Simulation summary

LAK on r²SCAN geometries predicts that a Zn atom (bonded to 4 O; 3.37 Å from the defect) at an O vacancy holding one H (charge +1; as H on metal; the missing O was bonded to 1 Ga and 2 Zn; nearest metals Zn at 1.9 Å, Zn at 2.1 Å, Ga at 2.1 Å, Zn at 2.8 Å and In at 3.3 Å) in amorphous InGaZnO4 (remark: such values missed their lab check; a learned potential made the glass; includes a lasting rearrangement of the glass; the sign means little, as η is near 1) has a QCC C_Q for Zn-67 of 20.9 MHz.